Computed values

At the HSE06+rVV10 on r2SCAN+rVV10 geometries level, isolated Hf atom on defective free-standing ML 1T-SnS2 (one V_S, upper S sublayer) (remark: the same calculation in r2SCAN+rVV10 missed its lab check; a lower state that displaces an atom of the sheet isn't counted) shows a depth of the deepest binding site below the free-atom energy (positive if bound) of 9.44 eV and a most favorable site energy, adatom on the perfect sheet as reference of -3.08 eV. At the RPBE on r2SCAN+rVV10 geometries level, one Ag atom on free-standing monolayer h-BN with a single B vacancy whose 3 rim atoms are replaced by O (remark: the same calculation in r2SCAN+rVV10 missed its lab check) shows a depth of the deepest binding site below the free-atom energy (positive if bound) of -0.30 eV, an E_TS − E_free atom for penetration through the sheet of 4.06 eV, a most favorable site energy, adatom on the perfect sheet as reference of 0.08 eV and an energy relative to an adatom on the pristine sheet at the transition state for passing through of 3.84 eV. According to r2SCAN+rVV10, a single Ir atom on free-standing graphene with a divacancy co-doped by N and O alternating over its 4 rim sites (remark: this method missed its lab check) has a depth of the deepest binding site below the free-atom energy (positive if bound) of 4.68 eV, an energy relative to bulk Ir at its deepest site of 2.91 eV and a most favorable site energy, adatom on the perfect sheet as reference of -3.49 eV. According to RPBE on r2SCAN+rVV10 geometries, single Co atom on unsupported 1H-phase MoSe2 monolayer with one Mo atom removed (remark: the same calculation in r2SCAN+rVV10 missed its lab check) has a depth of the deepest binding site below the free-atom energy (positive if bound) of 6.90 eV and a most favorable site energy, adatom on the perfect sheet as reference of -5.32 eV. At the r2SCAN+rVV10 level, a single Cu adatom on free-standing pristine monolayer 1H-MoS2 under 2% biaxial tensile strain (remark: this method missed its lab check) shows a depth of the deepest binding site below the free-atom energy (positive if bound) of 1.95 eV, an E_TS − E_free atom for penetration through the sheet of 1.27 eV, an energy relative to bulk Cu at its deepest site of 2.19 eV and a ΔE_TS for passing through the sheet (ref. bulk Cu) of 5.40 eV. According to RPBE on rescaled r2SCAN geometries, the H_i–H_i defect pair in Al in Fm-3m, cubic (separated by 3.61 Å, 1 host atom adjacent to both, 4 Al around each H, 108-site supercell) (remark: not checked against measurements; takes r2SCAN's k-mesh correction, which is too large for this functional) has a pair binding energy (positive when binding is favorable) of -0.017 eV. At the rev-vdW-DF2 on r2SCAN+rVV10 geometries level, single Zn atom on freestanding monolayer 1H-MoS2 with one Mo and its six coordinating S atoms removed (remark: the same calculation in r2SCAN+rVV10 missed its lab check; the empty opening is metastable) shows a depth of the deepest binding site below the free-atom energy (positive if bound) of 3.64 eV and a most favorable site energy, adatom on the perfect sheet as reference of -3.49 eV. At the HSE06+rVV10 on r2SCAN+rVV10 geometries level, a single Au adatom on suspended single-layer 1H-MoS2 containing one S vacancy in its upper face, at 2% biaxial tension (remark: the same calculation in r2SCAN+rVV10 missed its lab check) shows a depth of the deepest binding site below the free-atom energy (positive if bound) of 3.55 eV, an E_TS − E_free atom for penetration through the sheet of 1.49 eV, a most favorable site energy, adatom on the perfect sheet as reference of -2.74 eV and an energy relative to an adatom on the pristine sheet at the transition state for passing through of 2.30 eV. According to r2SCAN, interstitial O paired with Cl substituting for Cu in Cu in Fm-3m, cubic (108-site supercell, pair distance 2.57 Å, no shared host neighbors, O coordinated to 5 Cu) (remark: not checked against measurements) has a pair binding energy (positive when binding is favorable) of 0.532 eV. At the r2SCAN+rVV10 level, single Sn atom on freestanding monolayer 1H-WS2 with one W and three adjacent S atoms removed from the upper face (remark: this method missed its lab check) shows a depth of the deepest binding site below the free-atom energy (positive if bound) of 3.23 eV, an E_TS − E_free atom for penetration through the sheet of -2.36 eV, an energy relative to bulk Sn at its deepest site of 0.16 eV, a ΔE_TS for passing through the sheet (ref. bulk Sn) of 1.03 eV, a most favorable site energy, adatom on the perfect sheet as reference of -2.22 eV and an energy relative to an adatom on the pristine sheet at the transition state for passing through of -1.34 eV. At the r2SCAN+rVV10 level, a lone Ni atom on a free-standing graphene sheet with a 555777-type double vacancy (remark: this method missed its lab check) shows a depth of the deepest binding site below the free-atom energy (positive if bound) of 2.23 eV, an E_TS − E_free atom for penetration through the sheet of -0.13 eV, an energy relative to bulk Ni at its deepest site of 2.62 eV, a ΔE_TS for passing through the sheet (ref. bulk Ni) of 4.72 eV, a most favorable site energy, adatom on the perfect sheet as reference of -1.04 eV and an energy relative to an adatom on the pristine sheet at the transition state for passing through of 1.07 eV. At the RPBE on r2SCAN+rVV10 geometries level, a single Cu adatom on free-standing pristine graphene under 2% biaxial tensile strain (remark: the same calculation in r2SCAN+rVV10 missed its lab check) shows a depth of the deepest binding site below the free-atom energy (positive if bound) of -0.04 eV and an E_TS − E_free atom for penetration through the sheet of 8.31 eV. According to HSE06+rVV10 on r2SCAN+rVV10 geometries, single Al atom on suspended pristine single-layer h-BN, 2% biaxial tension applied (remark: the same calculation in r2SCAN+rVV10 missed its lab check) has a depth of the deepest binding site below the free-atom energy (positive if bound) of 0.35 eV and an E_TS − E_free atom for penetration through the sheet of 5.48 eV. According to r2SCAN+rVV10, a single Y adatom on freestanding graphene with a four-atom hole (one C and its three neighbours) passivated by one H per rim atom (6 rim atoms) (remark: this method missed its lab check) has a depth of the deepest binding site below the free-atom energy (positive if bound) of 3.67 eV, an E_TS − E_free atom for penetration through the sheet of -3.22 eV, an energy relative to bulk Y at its deepest site of 0.67 eV, a ΔE_TS for passing through the sheet (ref. bulk Y) of 1.11 eV, a most favorable site energy, adatom on the perfect sheet as reference of -1.92 eV and an energy relative to an adatom on the pristine sheet at the transition state for passing through of -1.47 eV. According to HSE06+rVV10 on r2SCAN+rVV10 geometries, lone gold adatom on suspended monolayer graphene with a carbon monovacancy (remark: the same calculation in r2SCAN+rVV10 missed its lab check) has a depth of the deepest binding site below the free-atom energy (positive if bound) of 2.51 eV, an E_TS − E_free atom for penetration through the sheet of 0.01 eV, a most favorable site energy, adatom on the perfect sheet as reference of -2.20 eV and an energy relative to an adatom on the pristine sheet at the transition state for passing through of 0.32 eV. At the r2SCAN+rVV10 level, one Sn atom on free-standing monolayer 1H-MoS2 with two S vacancies, one in each face and as close as they can be (remark: this method missed its lab check) shows a depth of the deepest binding site below the free-atom energy (positive if bound) of 3.10 eV, an energy relative to bulk Sn at its deepest site of 0.29 eV and a most favorable site energy, adatom on the perfect sheet as reference of -1.91 eV. According to r2SCAN+rVV10, an isolated Cr atom on suspended single-layer h-BN containing a hexavacancy whose 6 edge atoms are each passivated by one H (remark: this method missed its lab check) has a depth of the deepest binding site below the free-atom energy (positive if bound) of 0.32 eV, an E_TS − E_free atom for penetration through the sheet of 0.73 eV, an energy relative to bulk Cr at its deepest site of 3.42 eV, a ΔE_TS for passing through the sheet (ref. bulk Cr) of 4.48 eV, a most favorable site energy, adatom on the perfect sheet as reference of -0.07 eV and an energy relative to an adatom on the pristine sheet at the transition state for passing through of 0.99 eV. At the rev-vdW-DF2 on r2SCAN+rVV10 geometries level, one Rh atom on free-standing monolayer h-BN with a single B vacancy whose 3 rim atoms are replaced by O (remark: the same calculation in r2SCAN+rVV10 missed its lab check) shows a depth of the deepest binding site below the free-atom energy (positive if bound) of 1.36 eV, an E_TS − E_free atom for penetration through the sheet of 0.25 eV, a most favorable site energy, adatom on the perfect sheet as reference of -0.03 eV and an energy relative to an adatom on the pristine sheet at the transition state for passing through of 1.58 eV. At the rev-vdW-DF2 on r2SCAN+rVV10 geometries level, one Ir atom on free-standing pristine monolayer 1H-MoS2 (remark: the same calculation in r2SCAN+rVV10 missed its lab check) shows a depth of the deepest binding site below the free-atom energy (positive if bound) of 3.45 eV and an E_TS − E_free atom for penetration through the sheet of -0.26 eV. According to RPBE on rescaled r2SCAN geometries, the N-O pair (interstitial N and O off-centre on a vacant Ir site) in Ir in Fm-3m (108-site supercell) (remark: not checked against measurements; may include binding to the vacancy beside O; the interaction reaches far, so further shells and periodic images may matter) has a binding energy E_b in the most energetically favorable arrangement identified (positive values indicate attraction) of 0.815 eV. At the PBEsol on rescaled r2SCAN geometries level, the defect pair of interstitial oxygen and off-center fluorine substituting for molybdenum in Mo in Im-3m, cubic (108-site cell, pair separation 2.23 Å, no common host neighbours, F with 3 and O with 5 Mo neighbours) (remark: not checked against measurements; may include binding to the vacancy beside F; the interaction reaches far, so further shells and periodic images may matter) shows a pair binding energy (positive when binding is favorable) of 2.142 eV. At the rev-vdW-DF2 on r2SCAN+rVV10 geometries level, single Ir atom on freestanding monolayer 1H-WSe2 with one W and its six coordinating Se atoms removed (remark: the same calculation in r2SCAN+rVV10 missed its lab check; the empty opening is metastable) shows a depth of the deepest binding site below the free-atom energy (positive if bound) of 8.38 eV and a most favorable site energy, adatom on the perfect sheet as reference of -5.55 eV. At the RPBE on r2SCAN+rVV10 geometries level, single Bi atom on freestanding monolayer 1H-WSe2 with one W and three adjacent Se atoms removed from the upper face (remark: the same calculation in r2SCAN+rVV10 missed its lab check) shows a depth of the deepest binding site below the free-atom energy (positive if bound) of 1.60 eV, an E_TS − E_free atom for penetration through the sheet of -0.36 eV, a most favorable site energy, adatom on the perfect sheet as reference of -1.66 eV and an energy relative to an adatom on the pristine sheet at the transition state for passing through of -0.42 eV. At the HSE06+rVV10 on r2SCAN+rVV10 geometries level, Sn single atom + V_Te(top) + V_Te(bottom), same column, in free-standing 1H-MoTe2 monolayer (remark: the same calculation in r2SCAN+rVV10 missed its lab check) shows a depth of the deepest binding site below the free-atom energy (positive if bound) of 3.52 eV, an E_TS − E_free atom for penetration through the sheet of -3.12 eV, a most favorable site energy, adatom on the perfect sheet as reference of -2.29 eV and an energy relative to an adatom on the pristine sheet at the transition state for passing through of -1.89 eV. According to RPBE on r2SCAN+rVV10 geometries, single copper adatom on suspended monolayer HfS2 (1T polytype) without defects (remark: the same calculation in r2SCAN+rVV10 missed its lab check) has a depth of the deepest binding site below the free-atom energy (positive if bound) of 1.96 eV. At the HSE06+rVV10 on r2SCAN+rVV10 geometries level, one Bi atom on free-standing graphene with a 21.8° tilt boundary of pentagons and heptagons (remark: the same calculation in r2SCAN+rVV10 missed its lab check) shows a depth of the deepest binding site below the free-atom energy (positive if bound) of 0.21 eV, an E_TS − E_free atom for penetration through the sheet of 10.53 eV, a most favorable site energy, adatom on the perfect sheet as reference of -0.01 eV and an energy relative to an adatom on the pristine sheet at the transition state for passing through of 10.72 eV. According to rev-vdW-DF2 on r2SCAN+rVV10 geometries, one sodium atom on free-standing graphene with a six-atom hole (one ring) whose 6 rim atoms are replaced by oxygen (remark: the same calculation in r2SCAN+rVV10 missed its lab check) has a depth of the deepest binding site below the free-atom energy (positive if bound) of 1.73 eV and a most favorable site energy, adatom on the perfect sheet as reference of -1.02 eV. At the RPBE on r2SCAN+rVV10 geometries level, single-atom Ti on a suspended graphene monolayer with a 21.8° misorientation tilt grain boundary built from pentagons and heptagons (remark: the same calculation in r2SCAN+rVV10 missed its lab check) shows a depth of the deepest binding site below the free-atom energy (positive if bound) of 2.15 eV, an E_TS − E_free atom for penetration through the sheet of 1.88 eV, a most favorable site energy, adatom on the perfect sheet as reference of -1.02 eV and an energy relative to an adatom on the pristine sheet at the transition state for passing through of 3.01 eV. According to HSE06-D3(BJ) on r2SCAN+rVV10 geometries, one H atom on free-standing graphene with a six-atom hole (one ring) (remark: barely checked against measurements) has an E(host) + E(free atom) − E(host + atom) at the lowest-energy site of 5.03 eV, an energy relative to ½ H2 (at its deepest site) of -2.77 eV and an energy relative to an adatom on the pristine sheet (at its deepest site) of -4.26 eV. At the RPBE on r2SCAN+rVV10 geometries level, one Pd adatom on unsupported graphene with one missing C atom, under 2% biaxial tension (remark: the same calculation in r2SCAN+rVV10 missed its lab check) shows a depth of the deepest binding site below the free-atom energy (positive if bound) of 5.03 eV, an E_TS − E_free atom for penetration through the sheet of -2.11 eV, a most favorable site energy, adatom on the perfect sheet as reference of -4.27 eV and an energy relative to an adatom on the pristine sheet at the transition state for passing through of -1.35 eV. At the RPBE on r2SCAN+rVV10 geometries level, single antimony adatom on suspended monolayer HfS2 (1T polytype) without defects (remark: the same calculation in r2SCAN+rVV10 missed its lab check; may not be converged) shows a depth of the deepest binding site below the free-atom energy (positive if bound) of 0.07 eV and an E_TS − E_free atom for penetration through the sheet of 3.18 eV. At the HSE06+rVV10 on r2SCAN+rVV10 geometries level, one tin atom on free-standing graphene with a six-atom hole (one ring) whose 6 rim atoms are replaced by nitrogen (remark: the same calculation in r2SCAN+rVV10 missed its lab check) shows a depth of the deepest binding site below the free-atom energy (positive if bound) of 4.51 eV and a most favorable site energy, adatom on the perfect sheet as reference of -4.05 eV.